Calculated properties

We ran r²SCAN with semicore states on an O atom (bonded to 1 Ga and 2 Zn at 1.81 to 1.93 Å) in low-density a-InGaZnO₄ (ρ = 4.75 g/cm³) (defect-free quenched configuration #8) (remark: such values missed their lab check; a learned potential made the glass) and found that its quadrupole coupling C_Q of ¹⁷O is 5.25 MHz.